isotropic Eliashberg theory in PBEsol gives CuZr4P (P4/mcc, No. 124) an isotropic Migdal–Eliashberg critical temperature of 1.7 K. DFT (r2SCAN) predicts that HgRh2Mg3 (P4/mmm, No. 123) has an electrical resistivity at 300 K of 7.6 μΩ·cm.